First-principles data

| crystal | space group | case | functional | remark | result |
|---|---|---|---|---|---|
| monoclinic HfO2 | - | Lu_Hf-Ta_Hf complex, charge +1, spin 1/2, about C1 symmetry, nucleus: O with 3 Hf at 2.03 to 2.16 Å, 2.74 Å from the atom with the most spin | r²SCAN on HSE06 geometries | - | C_Q(¹⁷O) -1.45 MHz; ∫(ρ↑ − ρ↓) dV over the atom's Voronoi cell 0.082 electrons |
| rutile (TiO2) | - | Mg_Ti-v_O complex, charge -1, spin 1/2, about C1 symmetry, nucleus: O with 3 Ti at 1.88 to 2.04 Å, 2.04 Å from the atom with the most spin, mean of 2 alike | r²SCAN on HSE06 geometries | the sign means little, as η is near 1 | C_Q(¹⁷O) 1.13 MHz |
| MgO | Fm-3m | Ge on Mg's site, charge +1, spin 1/2, about Oh symmetry, nucleus: O with 1 Ge at 2.08 Å and 5 Mg at 2.13 to 2.15 Å, 2.08 Å from the atom with the most spin, mean of 6 alike | r²SCAN on HSE06 geometries | this charge is never the stable one | C_Q(¹⁷O) -2.74 MHz; ∫(ρ↑ − ρ↓) dV over the atom's Voronoi cell 0.093 electrons |
| baddeleyite (ZrO2) | - | Mg_Zr-v_O complex, charge -1, spin 1/2, on the O site with 3 Zr at a mean 2.09 Å, about C1 symmetry, nucleus: O with 4 Zr at 2.12 to 2.27 Å, 4.95 Å from the atom with the most spin | DD-PBE0 on HSE06 geometries | the sign means little, as η is near 1 | C_Q(¹⁷O) -0.72 MHz |
| α-Al2O3 | R-3c | Pt on Al's site, charge 0, spin 1/2, about C1 symmetry, nucleus: O with 3 Al at 1.86 to 2.04 Å and 1 Pt at 2.03 Å, 2.03 Å from the atom with the most spin | r²SCAN on HSE06 geometries | - | C_Q(¹⁷O) -4.32 MHz; ∫(ρ↑ − ρ↓) dV over the atom's Voronoi cell 0.017 electrons |
| ordered Hf0.5Zr0.5O2 | #7 | F_O-W_Hf complex, polar orthorhombic phase, Hf and Zr in alternate (001) planes, charge +1, spin 1, on the O site with 2 Hf and 1 Zr at a mean 2.11 Å, about C1 symmetry, nucleus: O with 1 W at 2.06 Å, 1 Hf at 2.15 Å and 2 Zr at 2.18 to 2.29 Å, 2.06 Å from the atom with the most spin | r²SCAN on HSE06 geometries | - | C_Q(¹⁷O) -1.68 MHz; ∫(ρ↑ − ρ↓) dV over the atom's Voronoi cell 0.060 electrons |
| HfSiO4 | I41/amd | Fe on Hf's site, charge -2, spin 2, about D2d symmetry, nucleus: O with 1 Si at 1.63 Å and 2 Hf at 2.08 to 2.32 Å, 4.56 Å from the atom with the most spin, mean of 4 alike | r²SCAN on HSE06 geometries | - | C_Q(¹⁷O) -2.66 MHz; ∫(ρ↑ − ρ↓) dV over the atom's Voronoi cell 0.002 electrons |
| α-quartz GeO2 | P3121 | Y on Ge's site, charge +1, spin 1, about C1 symmetry, nucleus: O with 1 Ge at 1.81 Å and 1 Y at 2.44 Å, 2.91 Å from the atom with the most spin | r²SCAN on HSE06 geometries | a lower, rearranged state exists; the ground state is unsure | C_Q(¹⁷O) -12.6 MHz; ∫(ρ↑ − ρ↓) dV over the atom's Voronoi cell 0.843 electrons |
| wurtzite ZnO | P63mc | Re on Zn's site, charge +3, spin 1, about C3v symmetry, nucleus: O with 4 Zn at 1.93 to 1.99 Å, 3.99 Å from the atom with the most spin, mean of 6 alike | r²SCAN on HSE06 geometries | - | C_Q(¹⁷O) -0.35 MHz; ∫(ρ↑ − ρ↓) dV over the atom's Voronoi cell 0.003 electrons |
| zircon (ZrSiO4) | - | Y_Zr-H_i complex, charge -1, spin 1/2, about C1 symmetry, nucleus: O with 1 Si at 1.61 Å and 2 Zr at 2.16 to 2.20 Å, 2.16 Å from the atom with the most spin | DD-PBE0 on HSE06 geometries | this charge is never the stable one; the sign means little, as η is near 1 | C_Q(¹⁷O) -2.77 MHz |
| beta-Ga2O3 | - | C_O, charge -1, spin 1/2, on the O site with 3 Ga at a mean 1.87 Å, about Cs symmetry, nucleus: O with 3 Ga at 1.84 to 1.96 Å, 2.99 Å from the atom with the most spin | r²SCAN on HSE06 geometries | - | C_Q(¹⁷O) 6.54 MHz; ∫(ρ↑ − ρ↓) dV over the atom's Voronoi cell 0.032 electrons |
| hexagonal La2O3 | #164 | Si_La-O_i complex, charge 0, spin 1/2, about C1 symmetry, nucleus: O with 4 La at 2.31 to 2.54 Å, part of the defect, 5.75 Å from the atom with the most spin | r²SCAN on HSE06 geometries | this charge is never the stable one | C_Q(¹⁷O) -1.17 MHz; ∫(ρ↑ − ρ↓) dV over the atom's Voronoi cell 0.000 electrons |